* (101)-oriented alpha-cristobalite SiO2 with 4.9 Q3 Si-OH surface sites per nm², band of the umbrella of CH3 bonded to C (2 modes per cell) at the reacting site after the step O-SiMe3* + AlMe2(OiPr) → O-AlMe(OiPr)* + SiMe4 (earlier: SiMe3(NMe2) binds at O-H and loses NMe2 as HNMe2), lateral cell size 1.6 nm²: rev-vdW-DF2 (remark: such values missed their lab check in r2SCAN+rVV10; the product may have lower forms) harmonic wavenumber (intensity-weighted mean) 1355 cm-1
* amorphous In-Ga-Zn oxide (In:Ga:Zn = 5:1:6), O atom (bonded to 3 In and 1 Zn at 1.96 to 2.22 Å), defect-free, quenched sample 7: HSE06 on r²SCAN geometries (remark: such values missed their lab check; a learned potential made the glass) quadrupole coupling C_Q of ¹⁷O 3.70 MHz
* cubic yttrium oxide (Ia-3), Pd in an interstitial position, lowest-energy state along the hop path: HSE06 (remark: a rival form or path lies close; not checked against measurements) lowest principal value of the elastic dipole (positive if it expands the crystal) (charge 0) 11.4 eV, middle principal value of the elastic dipole (positive if it expands the crystal) (charge 0) 14.9 eV, highest principal value of the elastic dipole (positive if it expands the crystal) (charge 0) 21.4 eV
* zincblende Si0.5Ge0.5 (F-43m), Ta-for-Si substitution, an ordered alloy, charge 0, spin 1/2, about D2d symmetry: DD-PBE0 on HSE06 geometries net spin on all the Ge atoms 0.15 electrons, net spin on all the Si atoms 0.12 electrons, net spin on all the Ta atoms 0.73 electrons
* H2O2(ads) → OOH(ads) + H(ads) on Rh(111) at a CO precoverage of 9.9 nm⁻², simulation cell of 1.01 nm² in the surface plane: r²SCAN+rVV10//rev-vdW-DF2 (remark: not checked against measurements; an adsorbed state may be short-lived; the slab's lower magnetic state isn't used) reaction energy (each species adsorbed separately) 0.32 eV
* a-Ga-Zn-O (cation ratio Ga:Zn = 2:1), Ga atom (bonded to 4 O; 3.59 Å from the defect) at an O vacancy holding one H (charge +1; as H on metal; the missing O was bonded to 2 Ga and 1 Zn; nearest metals Ga at 1.6 Å, Zn at 2.4 Å, Ga at 2.4 Å, Ga at 3.1 Å and Ga at 3.1 Å): r2SCAN (remark: such values missed their lab check; a learned potential made the glass) quadrupole coupling C_Q of ⁷¹Ga 10.7 MHz, field-gradient asymmetry η 0.89
* an extra B atom in amorphous Ti37Al27C36, in one cell, at the highest saddle of the easiest endless path, with nearby atoms Al 2.06, Al 2.10, Ti 2.20, Al 2.31 Å away: r2SCAN (remark: a learned potential made the glass) imaginary vibrational frequency of B in the fixed host (lowest of three modes) 33 cm⁻¹, vibrational frequency of B in the fixed host (middle of three modes) 486 cm⁻¹, vibrational frequency of B in the fixed host (highest of three modes) 654 cm⁻¹
* bare CoSi2(111), ending in a Si-Co-Si trilayer, ordered monolayer of the carboxylic acid C11H5F17O2 (R-COOH → RCOO* + ½ H2, R = 1H,1H,2H,2H-perfluorodecyl): BEEF-vdW on rev-vdW-DF2 geometries (remark: not checked against measurements; a small difference, which magnifies errors) reaction energy per added molecule (on going from 2.34 to 2.73 per nm², negative if favourable) -1.1 eV, reaction energy per added molecule (on going from 2.73 to 3.28 per nm², negative if favourable) -2.9 eV
* a shorted capacitor of tetragonal (P4mm) KNbO3 (001) between Rh-ended RhAl(001) electrodes, 16 cation planes thick, ending in NbO2 below and KO above, CsCl-type RhAl strained to fit the film, abrupt single-domain model, polarized toward the top interface, planes counted from the interface that the polarization points away from: r²SCAN+rVV10 (remark: not checked against measurements; the electrode is strained by up to 5.6%) density of states at the Fermi level in cation plane 1 0.26 per eV per cation, density of states at the Fermi level in cation plane 2 0.0055 per eV per cation, density of states at the Fermi level in cation plane 3 0.021 per eV per cation, density of states at the Fermi level in cation plane 4 0.00038 per eV per cation, density of states at the Fermi level in cation plane 5 0.0035 per eV per cation, density of states at the Fermi level in cation plane 6 7.6e-05 per eV per cation
* surface reaction SiH3Cl* → SiH2Cl* + H* over NiSi(111) (Ni/Si termination) at an acac coverage of 1.9 per nm², 1.54 nm² cell, acac: acetylacetonate: RPBE//rev-vdW-DF2 (remark: getting through the layer probably has a higher barrier) reverse activation barrier from the separately adsorbed products 1.07 eV, energy of the transition state relative to the gas-phase reactant 0.50 eV
* cubic scandium oxide (Ia-3), pair made of a vacancy on the O sublattice and H in an interstitial position, charge +1, C1 symmetry, local vibrational mode: the 2nd highest of 3: RPBE at r²SCAN's lattice (remark: the H fills the vacancy) harmonic wavenumber 947 cm-1
* the reaction SiH2I* → SiHI* + H* on Si/Ti-terminated Ti5Si3(0001): optB88-vdW//rev-vdW-DF2 (remark: not checked against measurements; the program warned about an electronic state) reaction energy (each species adsorbed separately) -0.84 eV
* amorphous Ga-Zn oxide (Ga:Zn = 5:1), Ga atom (with a share of the trapped electrons; neighbours O at 1.88, 1.89 and 1.90 Å; nearest metal Ga at 2.51 Å; 2.52 Å from the defect) at interstitial H (charge -1; as a hydroxyl; nearest metals Zn at 2.5 Å, Ga at 2.5 Å, Ga at 2.5 Å, Ga at 2.6 Å and Ga at 2.8 Å): r2SCAN (remark: such values missed their lab check; a learned potential made the glass; metals trap two of the electrons; includes a lasting rearrangement of the glass) quadrupole coupling C_Q of ⁷¹Ga -22.7 MHz, field-gradient asymmetry η 0.22
* the reaction Ru(tmm)(CO)3* + O* → Ru(CO)3* + CH2C(CH2)CH2O* on Ru(10-11), tmm: trimethylenemethane: harmonic transition-state theory on RPBE//rev-vdW-DF2 (remark: only an estimate, as no saddle converged) log10 of the forward rate constant in s⁻¹ (200 °C, per site at unit coverages) -6.1, log10 of the forward rate constant in s⁻¹ (300 °C, per site at unit coverages) -2.8, log10 of the forward rate constant in s⁻¹ (400 °C, per site at unit coverages) -0.4
* W (Pm-3n), dissolved Pd: PBEsol on r²SCAN geometries (remark: the same calculation in r2SCAN missed its lab check on differences between solutes) equilibrium activation energy of diffusion by vacancies, from its most stable site 6.68 eV
* aqueous cleavage of the Si-Si bond of Si(OSiH3)2(SiH3)-SiH3 (a cluster model of silicon under its native oxide) by F⁻, 1 M etchant, 3 more waters treated explicitly, associative channel: r²SCAN-D4/SMD//B3LYP-D4 (remark: this method missed its lab check; the change with temperature is unreliable; B3LYP-D4 and ωB97M-V disagree, so the saddle may be misplaced) log10 of the Eyring rate per bond in s⁻¹ (80 °C, 1 mol/L of etchant) 2.5
* bare (111)-oriented platinum surface, C atom (bonded to 2 O and C) of intact adsorbed acetic acid, adsorbate coverage of 0.94 per nm²: r²SCAN on r²SCAN+rVV10 geometries Bader charge of C (ground state) 1.59 e, Bader charge of C (with the core hole, counting its charge) 0.38 e, adsorbate's gain of Bader electrons with the core hole (which overstates the charge transfer) 0.82
* AlN (aluminum nitride), pair made of a B-for-Al substitution and a Be-for-Al substitution, minimum-energy configuration at every charge state: r2SCAN (remark: not checked against measurements) transition level above valence band (0/-1) 0.97 eV, pressure coefficient of the transition level's height above the valence band (0/-1) -15 meV/GPa, pressure coefficient of the transition level's depth below the conduction band (0/-1) 57 meV/GPa
* wurtzite ZnO(10-10) fluorinated to 11.9 F/nm², surface O atom (bonded to 2 Zn, and to Mo of the adsorbate; 1.8 Å below the adsorbate-free surface's top heavy atom) beside intact adsorbed MoO2Cl2, adsorbate coverage of 0.75 per nm²: r²SCAN+rVV10 (remark: the surface is metastable, as it has a lower form; partly dissociated, with a bond stretched by over 18%; at best metastable, as a reacted form is lower; a bond of the surface opens) bond length O-Zn 1.93 Å, bond length O-Mo (to the adsorbate) 1.91 Å
* fluorinated anatase TiO2(101), with 5.2 terminal F and 5.2 bridging F per nm², Mo atom (in Cl2MoO2; bonded to 2 O and 2 Cl, and to 2 F of the surface) of reacted MoO2Cl2 (turned into Cl2FMoO2 (with F from the slab, on F and Ti)), coverage 0.86 per nm²: PBEsol ΔSCF on r²SCAN+rVV10 geometries (remark: its lab check passed, but had no case like this; its calibration, in a metal, may not carry over; other products may be lower; less sure, as electrons probably drifted into a level that the hole pulls down; functionals disagree widely; less sure for a transition metal in a compound) core-level Mo 3d5/2 binding energy (from the vacuum level of the adsorbate-free surface, calibrated to one measured line) 239.28 eV
* NbB2 (niobium diboride) (P6/mmm), vanadium-for-Nb substitution: r2SCAN Bader charge of V 1.28 e, magnetic moment of V 1.15 μB, relaxation volume -3.0 Å³, shortest V-B distance 2.41 Å, shortest V-Nb distance 3.10 Å
* SiBrI3(ads) → SiI3(ads) + Br(ads) on HfSi(210) (Si termination, b < c < a setting): harmonic transition-state theory on optB88-vdW//rev-vdW-DF2 (remark: the same calculation in rev-vdW-DF2 missed its lab check on barriers; an adsorbate has partly split; it probably has a faster way to split; a reactant or product has no intact minimum) log10 of the backward rate constant in s⁻¹ (300 °C, per site at unit coverages) 6.5
* O interstitial at the SiO2/Si0.75Ge0.25(001) interface (Si0.75Ge0.25 strained to Si), 2.4 Å from interface 1 in a-SiO2, bonded to 2 Si for q = 0 and to 2 Si for q = -2: HSE06 (remark: one site in one model; its depth differs with its charge) net spin moment (charge state -2) 0.00 μB, length of the O atom's shortest bond, to Si (charge state -2) 1.662 Å, intrinsic atomic orbital (IAO) charge of the O atom (charge state -2) -0.97 e
* amorphous In-Ga-Zn oxide (In:Ga:Zn = 1:1:4), In atom (neighbours O at 2.08, 2.08, 2.10, 2.22 and 2.38 Å; nearest metal Zn at 3.00 Å; 2.56 Å from the defect) at an O vacancy (charge +2; the missing O was bonded to 1 In, 1 Ga and 2 Zn; nearest metals Zn at 2.1 Å, Zn at 2.3 Å, Ga at 2.3 Å, In at 2.6 Å and Ga at 2.9 Å): LAK on r²SCAN geometries (remark: such values missed their lab check, which had only other elements; a learned potential made the glass) quadrupole coupling C_Q of ¹¹⁵In 322 MHz, field-gradient asymmetry η 0.34
* Bi_3 cluster on 1L-MoTe2, lowest in energy among the flat-lying isomers: r²SCAN+rVV10 shortest Bi-Bi distance within the cluster 2.87 Å, shortest distance to a surface Te atom 3.53 Å, net Bader charge on the cluster 0.13 e, net Hirshfeld spin moment on the cluster 0.8 μB, adhesion energy against the free cluster frozen in this shape (positive if bound) 0.80 eV
* ordered Mg0.5Zn0.5Se (P-4m2), Cu-for-Zn substitution, ordered phase of the alloy: HSE06 (remark: less sure for a partly filled d or f shell; a charge may not be stable; the host's gap may be too narrow; this method missed its lab check) transition level above valence band (+1/0) 0.03 eV, transition level below conduction band (+1/0) 2.91 eV
* alpha-quartz germanium dioxide (P3121), pair made of a N-for-O substitution and H in an interstitial position, charge 0, C1 symmetry, local vibrational mode: the 2nd highest of 3, a bend or wag of H across its bond to N: r2SCAN isotope shift of the harmonic wavenumber (¹⁵N in place of ¹⁴N at the defect's N) -5.9 cm-1
* Si(OH)3-GeH3 cluster model of SiGe at the second transition state of H3PO4-mediated Si–Ge bond hydrolysis in water, 3 further explicit waters, etchant at 1 mol/L, associative path; at this point: Si-Ge breaks and H transfer: B3LYP-D4/C-PCM Si-Ge distance (bond to the leaving group) 2.993 Å, magnitude of the imaginary frequency 137 cm-1
* a-In-Ga-O (cation ratio In:Ga = 3:1), O atom (bonded to 3 In at 2.04 to 2.21 Å), pristine, quenched model 8: HSE06 on r²SCAN geometries (remark: such values missed their lab check; a learned potential made the glass) quadrupole coupling C_Q of ¹⁷O 5.42 MHz
* N vacancy near the Si3N4/Al0.25Ga0.75N interface, polar faces of Al0.25Ga0.75N, Al0.25Ga0.75N(0001) metal face/a-Si3N4 interface 1, 5.0 Å into the Si3N4, at a site bonded to 3 Si: r2SCAN (remark: one site in one model; one charge is only metastable; the glass itself may hold the carrier; includes a wider rearrangement of the stack; the carrier is trapped on other atoms nearby; the same calculation in HSE06 missed its lab check) transition level above valence band of Al0.25Ga0.75N (+2/+1) 0.32 eV
* diamond-cubic Ge (Fd-3m), As on Ge's site next to P on Ge's site, net spin 0 μB at charge +2 and 1 μB at charge +1: HSE06 + one-dimensional multiphonon theory (remark: the pair isn't bound at some charges; from an extrapolated curve; other routes probably dominate; such values missed their lab check badly, and real capture can be far faster) direct multiphonon capture cross-section at 300 K (electron capture at charge +2) 1.2e-15 cm², direct multiphonon capture cross-section at 150 K (electron capture at charge +2) 1.3e-16 cm², direct multiphonon capture cross-section at 450 K (electron capture at charge +2) 4.2e-15 cm², direct multiphonon capture coefficient at 300 K (electron capture at charge +2) 3e-08 cm³/s, activation energy of the capture cross-section near 300 K (electron capture at charge +2) 0.09 eV
* P-doped silica glass (PSG, atomic P/Si = 1/8, Si32P4O74 supercell), reaction Si-O + H2S → Si-SH + H-O of one molecule with one Si-O bond, search over bonds of this kind, lowest result: r²SCAN+rVV10 (remark: this method missed its lab check on reaction energies; the glass is a bond-switching model) reaction energy (from the free gas and the empty glass, negative if favourable) 0.07 eV